Computed values

## clean Co(0001), H2 adsorbed, in-plane cell area 0.84 nm²
r2SCAN+rVV10 results
shortest distance from the molecule's H to the surface's Co: 1.62 Å
(d_ads − d_gas)/d_gas for the molecule's most stretched H-H bond: 18 %
net Bader charge on the adsorbed molecule: -0.08 e